First-principles data

formula; space group; system; theory; remark; result
CO adsorbed on the Ir(100) surface; -; -; detailed balance with unit sticking on RPBE//rev-vdW-DF2; the same calculation in rev-vdW-DF2 missed its lab check on binding energies; "log10(k_d/s⁻¹) for desorption at 200 °C -3.6; log10(k_d/s⁻¹) for desorption at 300 °C -0.3; log10(k_d/s⁻¹) for desorption at 400 °C 2.0"
β-gallium oxide; C2/m, no. 12; nearest-neighbor In_Ga–Ca_Ga pair, charge -1, on the Ga site with 6 O at 1.94 to 2.07 Å, atom: O with 2 Ga at 1.83 to 2.00 Å, 1 In at 2.17 Å and 1 Ca at 2.27 Å, 2.2 Å from the defect; PBEsol ΔSCF on r²SCAN geometries; such values missed their lab check; "O 1s binding energy shift with respect to the corresponding site in the pristine bulk -0.80 eV; O 1s XPS chemical shift vs. the mean of all oxygen sites in the defect-free crystal -0.69 eV"
RuTi; Pm-3m; Cl trapped at a vacancy of Ti; DFT-r2SCAN; not checked against measurements; "log10 of the vacancy-to-host-atom ratio at which half of the chlorine is trapped at 100 °C -58.7; log10 of the vacancy-to-host-atom ratio at which half of the chlorine is trapped at 400 °C -33.2; log10 of the vacancy-to-host-atom ratio at which half of the chlorine is trapped at 800 °C -21.4"
cubic zirconium nitride; Fm-3m, no. 225; under uniaxial tension along [210], all other stress components relaxed; DFT-r2SCAN; -; "separation of the zirconium–nitrogen neighbours most extended by the load at 12.5% applied tensile strain 2.506 Å; separation of the zirconium–nitrogen neighbours most extended by the load at 15% applied tensile strain 2.560 Å; separation of the zirconium–nitrogen neighbours most extended by the load at 17.5% applied tensile strain 2.618 Å; separation of the zirconium–nitrogen neighbours most extended by the load at 20% applied tensile strain 2.678 Å"
elementary step HCOOH* → HCO* + OH* on Mo(321) at an I precoverage of 5.4 nm⁻²; -; 1.11 nm² surface supercell; optB88-vdW//rev-vdW-DF2; "the same calculation in rev-vdW-DF2 missed its lab check on clean surfaces' barriers; the layer rearranges into a higher form than its reference, and a lower one may exist; any barrier to entering the layer is left out"; E_TS − E(gas-phase reactant) -0.15 eV
hydroxylated (101) face of α-cristobalite SiO2 with 4.9 OH nm⁻² present as single silanols; -; "band of the C-C stretch of CH2 bonded to C and Si (mixed with the C-C stretch of CH3 bonded to C; one mode per cell) at the reacting site after the step O-H* + Si(nPr)(OMe)3 → O-Si(nPr)(OMe)2* + MeOH, 1.6 nm² supercell"; DFT-PBEsol; "not checked against measurements; the product may have lower forms; rough, from few k-points"; in-plane IR intensity per cell (x + y) 12 km/mol
the reaction Co(tmeda)Cl2* → Co(tmeda)Cl* + Cl* on Co(0001); -; tmeda: tetramethylethylenediamine; harmonic transition-state theory on optB88-vdW//rev-vdW-DF2; "the same calculation in rev-vdW-DF2 missed its lab check on barriers; a bond is so stretched that an adsorbate may be little more than its pieces; the path may not begin at the reactant's pose; it probably has a faster way to split; no saddle was found on the path; further bonds break past the saddle"; "lg(k_fwd/s⁻¹) at 200 °C 12.3; lg(k_fwd/s⁻¹) at 300 °C 12.6; lg(k_fwd/s⁻¹) at 400 °C 12.8"
NaCl-type CaO with 8 Ba substituted for Ca per 16 formula units; -; one SQS realization, zero-stress geometry, s.g. P1; r²SCAN+rVV10; not checked against measurements; calculated E_g 2.9 eV